First-principles data

HSE06 on r2SCAN geometries predicts that an O atom (bonded to 2 In and 2 Zn; to 3 In and 1 Zn without the defect; 2.26 Å from the defect) at an O vacancy holding one H (charge +1; as H on metal; the missing O was bonded to 1 In and 3 Zn; nearest metals Zn at 1.9 Å, Zn at 2.3 Å, In at 2.6 Å, Zn at 2.9 Å and Ga at 3.2 Å) in amorphous phase of InGaZnO4 (270 K/ps quench) (remark: such values missed their lab check; a learned potential made the glass; includes a lasting rearrangement of the glass) has a nuclear quadrupole coupling constant C_Q of ¹⁷O of 2.77 MHz.